{"compound": "amorphous SiO2 bearing 4.1 OH groups per square nanometer", "system": "N atom (in a molecule with no bond to the surface; bonded to 2 C and Hf; one of 3 alike) of intact adsorbed HfCp(NMe2)3, adsorbed at an areal density of 0.69/nm²", "method": "PBEsol ΔSCF on r2SCAN+rVV10 geometries", "remark": "not checked against measurements; one small patch, and a learned potential made the glass; the surface is metastable, as it has a lower form; at best metastable, as a reacted form is lower", "core-level N 1s binding-energy shift (relative to N bonded to 2 C and Hf in gaseous HfCp(NMe2)3) [eV]": 0.41}
{"compound": "β-Si3N4", "space_group": "P63/m", "system": "Se on N's site, charge -3, on the N site with 3 Si at 1.73 to 1.74 Å, atom: N with 3 Si at 1.69 to 2.00 Å, 2.9 Å from the defect", "method": "HSE06 ΔSCF on r2SCAN geometries", "remark": "such values missed their lab check", "core-level N 1s binding-energy shift (relative to the same site in the perfect crystal) [eV]": -2.57, "core-level N 1s binding-energy shift (relative to the mean over N's sites in the perfect crystal) [eV]": -2.47}